First-principles data

r2SCAN gives an In atom (neighbours O at 2.05, 2.06, 2.08 and 2.08 Å; nearest metal Zn at 3.00 Å; 2.4 Å from the defect) at an O vacancy (charge +2; the missing O was bonded to 1 In and 2 Zn; nearest metals Zn at 1.9 Å, Zn at 2.3 Å, In at 2.4 Å, Zn at 3.3 Å and In at 3.3 Å) in a-InGaZnO₄ obtained at a quenching rate of 270 K ps⁻¹ (remark: such values missed their lab check, which had only other elements; a learned potential made the glass) a quadrupole coupling C_Q of ¹¹⁵In of 504 MHz and a field-gradient asymmetry η of 0.46.

scalar-relativistic r²SCAN gives an isolated pair of neutral He and Te atoms (lowest electronic state found, spin-unrestricted) a net number of unpaired spins (2.4 Å apart) of 2, a net number of unpaired spins (2.6 Å apart) of 2, a net number of unpaired spins (2.8 Å apart) of 2 and a net number of unpaired spins (3 Å apart) of 2.